Computed values

alpha-quartz SiO$_2$ [P3$_2$21, trigonal], H$_{\mathrm{i}}$–As$_{\mathrm{Si}}$ center | HSE (remark: shallow levels aren't counted) | lowest stable charge: -2 e
baddeleyite (ZrO$_2$), Ga$_{\mathrm{Zr}}$–Ca$_{\mathrm{Zr}}$ center | r²SCAN | metastable transition level above valence band (-2/-3): 0.96 eV